{"compound": "Hf2BiN", "space_group": "P63/mmc", "method": "DFT-r2SCAN", "formation energy [eV/atom]": -0.87}